Calculated properties

Formula	Symmetry	System	Functional	Theoretical Eg [eV]
RbInBiH	P3m1	-	PBEsol0	0.89
MgLaNi2Si2	P-3m1	(11-20) surface, 8.2 Å film	GGA-PBEsol	0.00
ZrRhSb	F4̄3m	-	r2SCAN meta-GGA	1.31
LaGa₂Ge₂	P3̄m1	(112̄0) facet, t_film = 6.6 Å	HSE06 hybrid DFT	0.00
discandium carbide (Sc₂C)	P3̄m1	(101̄0) facet, t_film = 8.5 Å	HSE06 hybrid DFT	0.00
InAlO₃	Pnma	(100) facet, t_film = 10.5 Å	HISS+SOC	4.31
Pt₄Cu₃Al₃	P3m1	-	HSE06 hybrid DFT	0.00
K2PuCl6	C2/m	-	HSE06 hybrid DFT	3.21